Simulation summary

## Au1 Ga1 Sn1 (No. 2)
hybrid DFT (HSE06) results
computed band gap: 0.00 eV